Computed values

- (001)-oriented F4Tl2Zn surface (space group #139): r2SCAN+rVV10 semilocal EA 2.31 eV, semi-local DFT ionization potential (IP) 6.18 eV
- Ho3Tl (space group #221), neutral V_Tl center: DFT (r2SCAN) (remark: 4f moments left out) vacancy-induced change in total magnetic moment 1.94 μ_B
- In2S4Sr (space group #62): r2SCAN+rVV10 net magnetization 0.0 μ_B/atom
- CaHfN2 (space group #141): DFT (r2SCAN) net magnetization 0.0 μ_B/atom